Within WC, spinel cadmium chromium selenide [Fd-3m] (under uniaxial strain of -1% in the [111] direction) is found to have a largest spin moment on one atom of 3.232 μB. Within r2SCAN, RbCoVO4 [Pna21] is found to have a largest spin moment on one atom of 2.590 μB. Within r2SCAN, a free-standing 2D crystal of vanadium(III) chloride (isotropic in-plane strain of +2.4%) is found to have a largest spin moment on one atom of 1.912 μB. Within HSEsol, B-phase vanadium dioxide is found to have a largest spin moment on one atom of 1.082 μB. Y3Fe8Ga3Sn [P63mc] was studied in PBE, where its largest spin moment on one atom equals 1.980 μB. GdNiTl4 [Cmcm] was studied in PBE+U, where its largest spin moment on one atom equals 6.960 μB. MnSiO4 [Cmmm] ((001)-plane biaxial strain: +1%, cell clamped out of plane) was studied in PBE, where its largest spin moment on one atom equals 2.568 μB, its energy relative to the unstrained cell equals 2.440 meV/atom and its mean in-plane stress, positive in tension equals 4.980 GPa. Within HSE03, VSn3S7Se [P3m1] is found to have a largest spin moment on one atom of 1.258 μB.